Simulation summary

Compound & System & Functional & Remark & Transition level above valence band of Si0.75Ge0.25 (0/-1) [eV] \\
\hline
interstitial H near SiO$_{2}$ on Si-strained Si$_{0.75}$Ge$_{0.25}$(110) & 1.3 Å into the amorphous SiO2 from interface 1, bonded to 1 O at charge +1, bonded to 1 Si at charge -1 & TASK & one site in one model; a metastable level in HSE06; its rebonding leaves an atom further out short of a bond; the same calculation in HSE06 missed its lab check & 0.10 \\